Computed values

[LAK on r²SCAN geometries] amorphous InGaZnO4 of low density (4.75 g/cm³), O atom (bonded to 2 In and 1 Zn; 2.94 Å from the defect) at an O vacancy holding two H (charge +2; as one H on metal and a hydroxyl; the missing O was bonded to 2 In, 1 Ga and 1 Zn; nearest metals Zn at 2.0 Å, Ga at 2.1 Å, In at 2.6 Å, In at 2.7 Å and Ga at 3.3 Å) (remark: such values missed their lab check; a learned potential made the glass): quadrupole coupling C_Q of ¹⁷O = 5.30 MHz